DFT results

Compound	Symmetry	Case	Method	Remark	Calculated E_gap [eV]
tetragonal ordered BaSe0.5Te0.5(110) slab	No. 123	thickness t = 10.1 Å	TASK	-	3.22
hexagonal Zr2Co3Al(10-10) slab	No. 194	thickness t = 8.7 Å	DFT (LDA)	-	0.00
tetragonal ordered Hf0.5Ti1.5Cu(110) slab	No. 99	thickness t = 6.3 Å	HISS	-	0.00
tetragonal Sc5SnSe4	No. 87	-	DFT-r2SCAN	-	0.00
Sr2PdAg	-	(110)-oriented film, approx. thickness 13 Å, Li instead of the outermost Ag	GAM	-	0.00
monoclinic RuRhCoNi2	No. 8	-	WC	-	0.00
tetragonal Ti2Mo2Ru(110) slab	No. 139	thickness t = 8.7 Å	HSE12s	-	0.00
monoclinic La3Ru2Cu4(010) slab	No. 12	thickness t = 8.4 Å	DFT-PBEsol	-	0.00
GeSiO4	Pc	-	HSE06@PBE	-	6.35
rhombohedral Pt2CuZn(11-20) slab	No. 166	thickness t = 4.1 Å	DFT-HSE06	-	0.00
TaRu5Si4	P4/mmm	(110) surface, 4.1 Å film	HISS	-	0.00
monoclinic MoTlOI4	No. 5	two-dimensional crystal, 1-layer-thick film	PBEsol+DMFT	not the ground state	0.45
cubic W3Ga	No. 223	-	LAK	-	0.00
SrScAs	I4/mmm	-	r2SCAN+SOC	-	0.00
YPd2Zn4	P42/mnm	(100) surface, 3.7 Å film	optB88-vdW	-	0.00
rhombohedral Bi2C3N6	No. 167	-	DFT-HSE06	-	2.96
cubic RhAsTe(001) slab	No. 198	thickness t = 12.3 Å	DFT-r2SCAN	-	0.23
tetragonal Mg2Hf2Ti(110) slab	No. 139	thickness t = 4.2 Å	DFT-HSE06	-	0.00
Ti2RuNi2Al5	P4/mmm	(101) surface, 8.6 Å film	DFT-HSE06	-	0.00
orthorhombic Ag2GeS2Te(010) slab	No. 44	thickness t = 11.9 Å	DFT-PBEsol	-	0.16
tetragonal Nb8Co(100) slab	No. 139	thickness t = 19.2 Å	HISS	-	0.00
orthorhombic ordered Si0.5Ge0.25Sn0.25(010) slab	No. 42	H-passivated thin film, t = 9.7 Å	DFT-HSE06	-	1.25
tetragonal Sc2Pd2Sn(100) slab	No. 127	thickness t = 3.7 Å	DFT-HSE06	-	0.00
orthorhombic ZrAu3(100) slab	No. 59	thickness t = 9.6 Å	DFT-HSE06	-	0.00